First-principles data

With MACE-MPA-0 (machine-learned potential), we obtain for monoclinic In2GaAl2P5 (indium gallium aluminum phosphide) [Cm] (-1% equibiaxial strain in (001)) an energy relative to the unstrained cell of 1.854 meV/atom and a mean in-plane stress, positive in tension of -1.291 GPa.